We ran ωB97M-V/SMD//B3LYP-D4 on the first transition state in the aqueous cleavage of the Si-O bond of Si(OH)3-OH by HF2⁻ (no further explicit waters, etchant at 1 mol/L, associative path; at this point: Si-F forms) and found that its Wiberg bond index of the Si–O bond to the leaving group is 0.72, its q_IAO(central Si) is 1.92 e, its IAO atomic charge on the departing O atom is -0.93 e and its Wiberg index for the partially formed Si-F bond is 0.22.

When Ge–Ge bond scission by aqueous HF₂⁻ in GeH(SiH₃)₂-GeH₃ (SiGe cluster model) (3 further explicit waters, etchant at 1 mol/L, direct path with no adduct) is calculated with ωB97M-V/SMD//B3LYP-D4 (remark: this method missed its lab check; no saddle was found, so a constrained structure stands in for it; a structure keeps a stray imaginary mode), the electronic energy of the second transition state relative to the separated reactants (Ge-O forms and H transfer) is 116.2 kJ/mol.